According to r²SCAN, Co3Al2Si (P-3m1, #164) has a largest atomic moment of 0.66 μB, a magnetisation of 0.26 T, a size of the spin polarisation at Fermi level of 55 % and a lead of parallel spins over the best other order of 9 meV per magnetic atom.

At the r²SCAN level, Bh CoPt (P-6m2, #187) shows a largest atomic moment of 2.15 μB, a magnetisation of 1.02 T, a size of the spin polarisation at Fermi level of 64 % and a lead of parallel spins over the best other order of 165.6 meV per magnetic atom. When CoPt (CuAuI type, P4/mmm) is measured, the ordered moment is 1.6 μB (for Co, ordered). When CoPt (P4/mmm) is measured, the saturation magnetisation is 1 T (0 K, bulk).